rhombohedral perovskite LaAlO₃, Al-site vacancy, net magnetization 2 μB (q = +1), 1 μB (q = 0), metastable geometry for q = 0 by HSE06 (remark: the same atoms are lower as another defect; the carrier changes its orbital on the way; such barriers missed their lab check, and real ones can be far lower) -> Eb (Marcus), electron capture, q = +1 2.37 eV, Marcus activation energy for hole capture by the defect in charge state 0 0.05 eV
adsorbate-free Pt(111), surface Pt atom (bonded to 9 Pt, and to S of the adsorbate; 0.1 Å above the adsorbate-free surface's top heavy atom) beside intact adsorbed EtSH, surface coverage 0.94 nm⁻² by r²SCAN ΔSCF on r²SCAN+rVV10 geometries (remark: its lab check passed, but had no case like this) -> Pt 4f7/2 binding energy (referenced to the Fermi level, calibrated to one measured line) 71.58 eV, Pt 4f7/2 core-level shift with respect to the substrate line 0.52 eV, initial-state contribution to the Pt 4f7/2 core-level shift relative to the substrate peak 0.28 eV, final-state (screening) contribution to the Pt 4f7/2 binding energy shift from the substrate line 0.24 eV
β-Si₃N₄ (10-10), starting from the bare surface, with 3 O in place of 2 N at 0.8 per nm², recoil ejection of Si from the surface, outward normal kick of 22.26 eV, Si site with 3 Si-N and 1 Si-O bonds to the surface, 2.20 Å down from the uppermost atom, 1.32 nm² surface cell at 0 K, one trajectory by r²SCAN molecular dynamics -> potential energy gain after 4.44 fs 2.12 eV, potential energy gain after 9.16 fs 4.41 eV, potential energy gain after 13.32 fs 5.78 eV, potential energy gain after 18.73 fs 8.17 eV, potential energy gain after 23.74 fs 9.95 eV, potential energy gain after 30.65 fs 12.57 eV
an O vacancy near the interface of amorphous HfO2 on monolayer WS2, 6.1 Å into the amorphous HfO2 from interface 2, at a site bonded to 3 Hf by HSE06+D3(BJ) (remark: one site in one model; one charge is only metastable; this method missed its lab check; includes rebonding) -> frozen-geometry 0 → +1 transition level above the valence-band top of monolayer WS₂ 1.31 eV, E_rel (q: 0 → +1, after the vertical transition) 1.32 eV, ΔQ = (Σ mi ΔR_i²)^½ between charge states +1 and 0 9.5 amu^½ Å
Si–C bond cleavage in the SiC or SiCO cluster model SiF₃-CH₂Si(OH)₃ by HF in aqueous solution, 3 additional explicit H₂O, etchant at 1 mol L⁻¹, associative reaction path by ωB97M-V/SMD//B3LYP-D4 (remark: this method missed its lab check) -> G(reactant complex) − G(separated reactants) at 25 °C 21.9 kJ mol⁻¹, Gibbs free energy of the first transition state (Si-F bond formation and H transfer) relative to the separated reactants at 25 °C 32.8 kJ mol⁻¹, ΔG(INT) vs. separated reactants (adduct, 25 °C) 13.4 kJ mol⁻¹, ΔG of TS2 relative to the separated reactants (Si–O formation, Si–C cleavage and H transfer, 25 °C) 134.4 kJ mol⁻¹, Gibbs free energy of the product complex relative to the separated reactants at 25 °C -76.9 kJ mol⁻¹
Ge,Ti-codoped polar orthorhombic Hf₀.₅Zr₀.₅O₂ (Pca2₁) with 6.25% Ge and 6.25% Ti on the cation sites, zero stress, single Hf₁₄Zr₁₄Ge₂Ti₂O₆₄ SQS, homogeneous polarization switching via the tetragonal phase by r²SCAN+rVV10 -> volume per cation at the transition state 33.45 Å^3, calculated energy band gap (at the transition state) 3.5 eV
polar orthorhombic HfO₂ (space group 29) with a cation-site Sn fraction of 6.25%, polar-phase (111) in-plane lattice, ε∥ = 0%, this phase in its lowest-energy epitaxial orientation, single quasirandom Hf₃₀Sn₂O₆₄ supercell by PBEsol (remark: not checked against measurements) -> energy referenced to the polar Pca21 film 0.0 meV per formula unit
the aqueous cleavage of the Zn-O bond of Zn(OH)(H2O)2-OSn(OH)3 (a cluster model of an oxide of In, Ga, Zn or Sn, such as IGZO or ITO) by HF with H3O⁺, 3 further explicit waters, etchant at 1 mol/L, its parts already together, a path on which the metal first binds the new group by ωB97M-V/C-PCM//B3LYP-D4 (remark: this method missed its lab check; the change with temperature is unreliable; the metal has fewer neighbors than in many solids, so may react far more easily than its film; the metal may hold too few waters; ωB97M-V's barriers on metals are below measured ones; forms with a further bridge, which can be much lower, were left out) -> log₁₀(k_TST/s⁻¹) per bond (80 °C, [preassociated etchant] = 1 M) 4.7
interstitial H near the HfO₂/InAs(001) interface, the InAs being In-terminated, 6.2 Å into the InAs from interface 1, the upper cation-terminated (001) face of InAs against HfO2, bonded to 1 As at charge +1, bonded to 1 In at charge -1 by HSE06 (remark: one site in one model; its depth differs with its charge) -> total spin magnetic moment (q = -1) 0.00 Bohr magnetons, distance from the H atom to its nearest bonded neighbor, In, in the -1 charge state 1.900 Å, intrinsic atomic orbital charge, H atom, q = -1 -0.24 e
reaction Ni(dmap)2* → Ni(dmap)* + dmap* on Ni/Si-terminated NiSi(111) precovered with 10.4 O per nm², 1.54 nm² cell, dmap: 1-dimethylamino-2-propoxide by harmonic transition-state theory on optB88-vdW//rev-vdW-DF2 (remark: the same calculation in rev-vdW-DF2 missed its lab check on clean surfaces' barriers; the layer has a lower arrangement that the search missed; the barrier may be far too high, as the path may not begin at the reactant's lowest pose; the surface itself rearranges; counts from the reactant's rearranged layer; the top may be too high, as its layer is in a higher form than the reactant's; may include a further rebuilding of the surface; a lower path may have been missed; any barrier to entering the layer is left out) -> log10(reaction probability per collision from the gas) at 300 °C, site blocking by the layer ignored 0.0
4H-SiC(0001) with one Si–H bond at every outermost Si atom, band of the antisymmetric C-H stretch of CH3 bonded to N (the highest in wavenumber of 3 such; 3 modes per cell) at the reacting site after the step Si-H* + Hf(NMe2)4 → Si-Hf(NMe2)3* + HNMe2, A_cell = 1.0 nm² by r²SCAN+rVV10 (remark: the product may have lower forms) -> intensity-weighted band center in the harmonic approximation 3112 cm^-1, 0→1 transition wavenumber (Morse oscillator estimate) 2983 cm^-1, harmonic wavenumber ν̃ of the deuterated analogue (D instead of H) 2300 cm^-1
Rh interstitial in a-La₂O₃, q = +2 e, Fermi level in mid-gap, arithmetic mean over the global-minimum sites of the cells by DD-PBE0 on r²SCAN geometries (remark: not checked against measurements; a learned potential made the glass; the glass settled further in some cells) -> incorporation energy relative to an isolated Rh atom -3.45 eV
monoclinic HfO2 [P21/c], Ca on Hf's site next to Nb on Hf's site, charge -2, spin 1/2, about C1 symmetry, nucleus: Nb with 7 O at 1.95 to 2.27 Å, part of the defect and with the most spin by HSE06 (remark: not checked against measurements) -> ⁹³Nb quadrupolar coupling constant (CQ) -112 MHz, EFG asymmetry parameter η 0.69
a-In-Zn-O (cation ratio In:Zn = 5:1), In atom (bonded to 5 O and 1 H; to 6 O without the defect; 2.12 Å from the defect) at an O vacancy holding one H (charge +1; as H on metal; the missing O was bonded to 3 In and 1 Zn; nearest metals In at 2.1 Å, In at 2.2 Å, In at 2.6 Å, Zn at 3.3 Å and In at 3.4 Å) by r2SCAN (remark: such values missed their lab check, which had only other elements; a learned potential made the glass; the sign means little, as η is near 1) -> C_Q(¹¹⁵In) -221 MHz, EFG asymmetry parameter η 0.91
gas-phase protolysis MoO2(acac)2 + HI → MoO2(acac)I + Hacac, Hacac: acetylacetone (enol), acac: acetylacetonate by PBE0-D3(BJ)//ωB97X-D3(BJ) (remark: the same calculation in ωB97M-V missed its lab check on transition metals' reaction enthalpies) -> ΔH of reaction at 298 K 3.2 kJ mol⁻¹
reaction Ru(hfac)2(CO)2* → Ru(hfac)2(CO)* + CO* on Ru(0001) precovered with 0.6 hfac per nm², 1.59 nm² cell, hfac: hexafluoroacetylacetonate by rev-vdW-DF2 -> length of the breaking Ru-C bond in the transition state 2.49 Å, imaginary frequency of the transition state (magnitude, rigid slab) 67 cm^-1, net adsorbate charge at the transition state from Bader analysis -1.41 e, ZPE difference between transition state and initial state 0.02 eV
selenium-doped Si₃Ge (P-4m2) containing 7.5×10²⁰ cm⁻³ of substitutional Se_Si (2.08% of that sublattice), ordered alloy host, neutral periodic dopants, site surrounded by 2 Si and 2 Ge, undoped r2SCAN lattice kept, Wyckoff site symmetry mm2, no SOC by TASK on r²SCAN geometries (remark: not checked against measurements; another form is close in energy, and other methods may prefer it; its carriers are neither clearly free nor bound) -> VBM shift upon doping, with host-core alignment -0.108 eV, unfolded spectral weight of the valence band maximum 96 %, Se character of the VBM 2.2 %, doping-induced conduction band edge shift (aligned at the host cores) -0.073 eV, spectral weight retained by the conduction band edge 96 %, CBM weight on Se 2.6 %
Ga3AlP4 [P-43m], interstitial Mn, an ordered alloy, in the growth that favours it most, with chemical potentials relative to the elements of -0.48 eV for Mn by r²SCAN with HSE06 band edges (remark: a lower state may be missing; not checked against measurements) -> defect formation energy at the valence band maximum (q = +2) 0.04 eV, defect formation energy at the valence band maximum (q = +1) 1.23 eV, defect formation energy at the valence band maximum (q = 0) 2.99 eV, defect formation enthalpy with the Fermi energy at midgap 2.33 eV
amorphous InGaZnO₄ bearing 6.9 OH groups per square nanometer, Cl atom (bonded to Ta, and to In of the surface) of intact adsorbed TaCl5, surface coverage 0.86 nm⁻² by PBEsol ΔSCF on r²SCAN+rVV10 geometries (remark: not checked against measurements; one small patch, and a learned potential made the glass; the surface is metastable, as it has a lower form; at best metastable, as a reacted form is lower; a bond of the surface opens) -> EB(Cl 2p3/2) minus mean EB of the 5 Cl bonded to Ta in gaseous TaCl₅ -2.29 eV
tetragonal ZrO₂:La,V (P42/nmc, 3.12% La and 3.12% V relative to all cations), no applied stress, one SQS realization with cell contents Zr₃₀LaVO₆₄ by r²SCAN+rVV10 (remark: not checked against measurements) -> calculated energy band gap (counting any defect levels) 3.0 eV
cubic Y₂O₃, yttrium–oxygen divacancy, charge -2, spin 1/2, on the Y site with 6 O at a mean 2.28 Å, about C1 symmetry, nucleus: O with 4 Y at 2.25 to 2.30 Å, 6.26 Å from the atom with the most spin by r²SCAN on HSE06 geometries (remark: in a test radical the isotropic part was over 25% off the all-electron value) -> isotropic hyperfine interaction with the oxygen-17 nucleus -10.8 MHz, A_dip(¹⁷O) (A∥ = A_iso + 2A_dip) -1.73 MHz
the reaction Ir(MeCp)(chd)* → Ir(chd)* + (MeCp)* on Ir(111) precovered with 5.6 CO per nm², 1.61 nm² cell, chd: 1,3-cyclohexadiene by optB88-vdW//rev-vdW-DF2 (remark: the same calculation in rev-vdW-DF2 missed its lab check on clean surfaces' barriers; the clean surface's value is doubtful; DFT didn't follow the whole path; it binds differently on the clean surface; the clean surface's cell may differ in width) -> ΔΔE_TS (covered − clean, each vs. gas phase) 0.42 eV
HfSiO4 [I41/amd], Si on Hf's site next to a vacancy of Hf, charge -1, spin 1/2, about C1 symmetry, nucleus: O with 1 Si at 1.70 Å and 1 Hf at 2.36 Å, with the most spin by DD-PBE0 on HSE06 geometries -> isotropic hyperfine interaction with the oxygen-17 nucleus -42.2 MHz, A_dip(¹⁷O) (A∥ = A_iso + 2A_dip) -132 MHz, eQV_zz/h at the ¹⁷O nucleus -14.9 MHz, ∫(ρ↑ − ρ↓) dV over the atom's Voronoi cell 0.893 electrons
decomposition of Zn(Me-amd)(C₂H₅)* to Zn(C₂H₅)* + Me-amd* on the (111) face of Ni, Me-amd: N,N'-dimethylacetamidinate by optB88-vdW//rev-vdW-DF2 (remark: this method puts whole depositions too far uphill) -> reaction energy relative to isolated adsorbed species, without coadsorbate interactions -0.31 eV
Ba-doped polar orthorhombic Hf₀.₅Zr₀.₅O₂ (Pca2₁) with Ba on 3.12% of cation sites and charge-compensating vacancies on 1.56% of O sites, polar-phase (001) in-plane lattice, ε∥ = +2%, this phase in its lowest-energy epitaxial orientation, single quasirandom Zr₁₆Hf₁₅BaO₆₃ supercell by LDA (remark: not checked against measurements) -> calculated energy band gap (counting any defect levels) 3.8 eV
a-SiO₂ surface, OH coverage 4.1 nm⁻², etch step (*O)SiF3 + HCl(g) + H2O(g) → *OH + H2O(g) + SiClF3(g) (HCl breaking the last Si-O back bond, with H2O as the proton's relay; once the site has reacted with 2 HF), initial Si site coordination: 3 F at 1.56/1.57/1.57 Å + 1 O at 1.60 Å, A_cell = 1.45 nm² by transition-state theory on HSE06-D3(BJ)//r²SCAN+rVV10 (remark: r2SCAN+rVV10 missed its lab check on barriers; one patch of a glass that a learned potential made; one site of one small amorphous model; the products lie above the transition state; the surface is metastable, as it has a lower form) -> log10 of the surface reaction rate constant in s⁻¹ at 25 °C, from the adsorbed state -5.0, log10 of the surface reaction rate constant in s⁻¹ at 250 °C, from the adsorbed state 2.2, log10 of the surface reaction rate constant in s⁻¹ at 600 °C, from the adsorbed state 6.1
TaC–monoclinic HfO₂–TaC junction with all three layers (001)-oriented, O atom (bonded to 2 Hf at 1.96 to 1.98 Å with an angle of 107°; 2.3 Å from the defect's centre; 3.4 Å into the monoclinic HfO2(001) from the electrode's outer plane) at an O vacancy (2.1 Å into the monoclinic HfO2(001) from the electrode's outer plane) in a stack by LAK ΔSCF on r²SCAN geometries (remark: atoms' shifts narrowly missed their lab check; one small model of the interface; the stack has a lower, rebuilt form; atoms move off their sites; the shift's zero is unsure by a few tenths of an eV) -> ΔEB(O 1s) with respect to the mean EB 3 to 5.5 Å from the metal in monoclinic HfO₂(001) without the defect -0.81 eV
Ga₂O₃ (amorphous), reaction Ga-O + HF → Ga-F + H-O of one molecule with one Ga-O bond, one bond chosen for a low-lying TS, d(Ga–O) = 1.84 Å, ∠Ga–O–Ga = 94° and 118° from this bond, 4 O on the attacked Ga, 3 Ga on the leaving O by rev-vdW-DF2 on r²SCAN+rVV10 geometries (remark: not checked against measurements; a learned potential made the glass; the search is unsure in glasses with a metal) -> energy of the unreacted molecule adjacent to the bond vs. the isolated molecule and guest-free glass -0.30 eV
Rh(CH₂CHCH₂)* + H* → Rh* + CH₃CHCH₂* on Rh(100) by harmonic transition-state theory on optB88-vdW//rev-vdW-DF2 (remark: the same calculation in rev-vdW-DF2 missed its lab check on barriers; the saddle is only one stage's, and another may be higher; DFT didn't follow the whole path) -> 200 °C forward rate constant per site at unit coverages, log10(k/s⁻¹) 5.2, 300 °C forward rate constant per site at unit coverages, log10(k/s⁻¹) 6.6, 400 °C forward rate constant per site at unit coverages, log10(k/s⁻¹) 7.6, base-10 logarithm of the per-site reverse rate constant in s⁻¹ at 300 °C and unit coverages 9.5
amorphous InGaZnO_x (In/Ga/Zn molar ratio 5/1/3), H on metal at an O vacancy holding one H (charge -1; with two electrons trapped on metals) by HSE06 on r²SCAN geometries (remark: such values missed their lab check, which had only other elements; a learned potential made the glass; most sites may ionize in a larger cell; most sites are probably less stable than at charge +1) -> unsigned quadrupolar coupling C_Q of the ²H nucleus, average of 18 sites 0.058 MHz, ²H nuclear quadrupole coupling constant C_Q (absolute value, minimum over 18 sites) 0.036 MHz, ²H nuclear quadrupole coupling constant C_Q (absolute value, maximum over 18 sites) 0.089 MHz, 1σ width of the distribution of ²H quadrupolar coupling (C_Q) magnitudes over 18 sites 0.016 MHz, ²H NQCC magnitude abs(C_Q), averaged over the 7 sites where it is bonded to 1 In and 1 Zn 0.048 MHz, ²H quadrupole coupling constant magnitude C_Q averaged over the 4 sites where the ²H bonds to 2 Zn 0.070 MHz
Sc–N bond cleavage in ScCl₂(H₂O)-NHSc(OH)₂(H₂O) (a cluster model of ScN) by OH⁻ in aqueous solution, explicit solvation by 3 extra waters, 1 molar etchant, hydrolytic mechanism by ωB97M-V/SMD//B3LYP-D4 (remark: this method missed its lab check; the metal has fewer neighbors than in many solids, so may react far more easily than its film; the metal may hold too few waters; ωB97M-V's barriers on metals are below measured ones; forms with a further bridge, which can be much lower, were left out) -> contribution of the gas-phase electronic energy to Δ‡G at T = 25 °C 130.9 kJ mol⁻¹, implicit solvation contribution to the free energy barrier at 25 °C -65.3 kJ mol⁻¹, ΔZPE term of the free-energy barrier ΔG‡ at 25 °C -10.5 kJ mol⁻¹, thermal enthalpy part of the Gibbs energy barrier at 25 °C 0.2 kJ mol⁻¹, -TΔS term in the Gibbs free energy barrier at 25 °C -1.2 kJ mol⁻¹
a-In-Zn-O (cation ratio In:Zn = 1:1), O atom (bonded to 1 In and 3 Zn; 2.70 Å from the defect) at an O vacancy holding one H (charge +1; as H on metal; the missing O was bonded to 1 In and 3 Zn; nearest metals Zn at 2.0 Å, In at 2.2 Å, Zn at 2.3 Å, In at 3.0 Å and Zn at 3.1 Å) by HSE06 on r²SCAN geometries (remark: such values missed their lab check; a learned potential made the glass; includes a lasting rearrangement of the glass; the sign means little, as η is near 1) -> electric quadrupole coupling constant C_Q of the O-17 nucleus -2.62 MHz